orthorhombic ordered Zn0.5Cd0.5Se (space group Pmn21, orthorhombic); Stillinger-Weber (force field); excess enthalpy over a mechanical mixture of P42/mnm ZnSe and P42/mnm CdSe: 19.36 meV per atom